Calculated properties

r2SCAN+SOC predicts that YCoC [P4_2/mmc, No. 131] has a magnetic anisotropy energy density of -0.25 MJ/m³ and a magneto-crystalline anisotropy energy E_MCA of -0.071 meV per magnetic atom.
r2SCAN+SOC gives Al4VO7 [Cmcm, No. 63] a magnetic anisotropy energy density of 0.0053 MJ/m³ and a magneto-crystalline anisotropy energy E_MCA of 0.0046 meV per magnetic atom.
r2SCAN+SOC predicts that AgV2Te4 [I4_1/amd, No. 141] has a magnetic anisotropy energy density of -0.27 MJ/m³ and a magneto-crystalline anisotropy energy E_MCA of -0.16 meV per magnetic atom.
r2SCAN+SOC predicts that Ti4CrAu3 [P4/mmm, No. 123] has a magnetic anisotropy energy density of 0.16 MJ/m³ and a magneto-crystalline anisotropy energy E_MCA of 0.044 meV per magnetic atom.
r2SCAN+SOC gives Mg2MnPd5 [Pbam] a magnetic anisotropy energy density of 0.036 MJ/m³ and a magneto-crystalline anisotropy energy E_MCA of 0.027 meV per magnetic atom.
r2SCAN+SOC predicts that V6Ni7 [R-3m, No. 166] has a magnetic anisotropy energy density of 0.19 MJ/m³, a magneto-crystalline anisotropy energy E_MCA of 0.089 meV per magnetic atom, an anisotropy field B_a of 1.6 T, a magnetic hardness parameter √(K/(μ₀M_s²)) of 1.69 and a BH_max limit of 16 kJ/m³.
r2SCAN+SOC gives MnCu3 [Pm-3m, No. 221] a magnetic anisotropy energy density of -0.70 MJ/m³ and a magneto-crystalline anisotropy energy E_MCA of -0.22 meV per magnetic atom.
r2SCAN+SOC gives MnPt6Zn [P4/mmm, No. 123] a magnetic anisotropy energy density of -1.53 MJ/m³.
r2SCAN+SOC predicts that MoMn3Ga2C2 [P3m1, No. 156] has a magnetic anisotropy energy density of -0.26 MJ/m³ and a magneto-crystalline anisotropy energy E_MCA of -0.051 meV per magnetic atom.
r2SCAN+SOC gives Ca3Mn4Si4 [I-43m] a magnetic anisotropy energy density of -0.32 MJ/m³ and a magneto-crystalline anisotropy energy E_MCA of -0.11 meV per magnetic atom.
r2SCAN+SOC gives CuMnS2 [P-4m2, No. 115] a magnetic anisotropy energy density of -0.063 MJ/m³ and a magneto-crystalline anisotropy energy E_MCA of -0.030 meV per magnetic atom.
r2SCAN+SOC predicts that ScNiRhPt [Pmmm, No. 47] has a magnetic anisotropy energy density of 1.15 MJ/m³, a magneto-crystalline anisotropy energy E_MCA of 0.41 meV per magnetic atom, an anisotropy field B_a of 14 T, a magnetic hardness parameter √(K/(μ₀M_s²)) of 5.71 and a BH_max limit of 9 kJ/m³.